According to GGA-PBE, Pd6GeSi2 (P-62m, No. 189) (+3% biaxial strain in the (0001) plane) has a density of states within about 0.2 eV of the Fermi level of 0.213 states/eV per atom.
At the PBE+D3(BJ) level, diamond (carbon) (+5.4% shear strain between [110] and [001]) shows an energy relative to the unstrained cell of 29.64 meV/atom and a shear stress of 30.63 GPa.